First-principles data

## Pt2AuCu [P4/mmm, no. 123]
PET-OMat-S (machine-learned potential) results
arithmetic mean of the Voigt and Reuss shear moduli: 37.69 GPa
modulus of elasticity (Hill average): 105.5 GPa
stiffness matrix element C11: 203.3 GPa
stiffness matrix element C12: 171.1 GPa
stiffness matrix element C13: 153.4 GPa
stiffness matrix element C33: 219.9 GPa

## Ca4PdZn [P4/mmm]
PET-OMat-S (machine-learned potential) results
arithmetic mean of the Voigt and Reuss shear moduli: 15.13 GPa
modulus of elasticity (Hill average): 38.09 GPa
stiffness matrix element C11: 55.83 GPa
stiffness matrix element C12: 14.18 GPa
stiffness matrix element C13: 16.93 GPa
stiffness matrix element C33: 34.32 GPa

## Ga3PAsN [Imm2, no. 44]
PET-OMAD-S (machine-learned potential) results
arithmetic mean of the Voigt and Reuss shear moduli: 47.92 GPa
modulus of elasticity (Hill average): 122.9 GPa
νH: 0.283
theoretical Vickers hardness (Hv, empirical model): 7.235 GPa
polycrystalline longitudinal elastic wave velocity vl: 5.521 km s⁻¹
isotropic aggregate VS: 3.039 km s⁻¹

## SrZnGaN [P4/nmm, no. 129]
PET-MAD-S 1.6 (machine-learned potential) results
arithmetic mean of the Voigt and Reuss shear moduli: 35.76 GPa
modulus of elasticity (Hill average): 91.94 GPa
stiffness matrix element C11: 103.5 GPa
stiffness matrix element C12: 51.09 GPa
stiffness matrix element C13: 49.32 GPa
stiffness matrix element C33: 142.9 GPa